DFT results

Formula  Symmetry  System  Method  Remark  Result
FrLuS2  P63/mmc  -  revPBE0  -  calculated band gap 3.77 eV
InVTiHfC  Pmmm  -  PBEsol  doubtful: the cell and its end members may not have kept one structure  ΔE_mix vs. P4/mmm HfTi2InC and P4/mmm HfV2InC -16.50 meV per atom
Ta3HfCN3  P3m1  -  WC  -  calculated band gap 0.00 eV
NiCu2SiO4  P2/m  +1.6% [001] uniaxial strain, lateral dimensions fixed  PBE0  -  net magnetization 0.25 μ_B/atom
Al2CuAg3  P3m1  -  HSE06  doubtful: it includes the strain energy of another functional's geometry  enthalpy of formation 0.03 eV per atom
Zn4SrBa3O8  Pm  -  rigid-ion Morse (force field)  -  transverse sound velocity vt of the polycrystalline aggregate 2.517 km/s; elastic Debye temperature θD 339.0 K
AuK2Br3Cl  Amm2  -  N12  -  volume per atom 33.8 Å³/atom
AlRu6Si  P4/mmm  -  PET-OMat-S (machine-learned potential)  -  lowest q = 0 optical phonon frequency ν_opt (minus sign if imaginary) -54.31 cm^-1
Cu3PS4  Pmn21  -0.5% biaxial strain in the (010) plane  PBEsol  -  strain energy Es 0.423 meV per atom; mean in-plane stress (negative in compression) -0.809 GPa
CdPb3Te4  Pmmm  biaxial ε∥ = +2%, (001) plane  HSE06  doubtful: the gap is so narrow that the bands may be crossed or inverted  calculated lowest direct band-gap energy E_dir 1.068 eV
TaLaSr2O6  R-3  -  HSE06  -  enthalpy of formation -3.18 eV per atom
Ga3InSbAs3  Amm2  external pressure of 0.5 GPa  r2SCAN  -  length of lattice vector a 4.152 Å; unit-cell parameter b 8.320 Å; cell length c 11.78 Å; D_calc 5.474 g/cm3; average distance from each atom to its closest neighbor 2.489 Å; distance from gallium to the closest atom in its first coordination shell 2.444 Å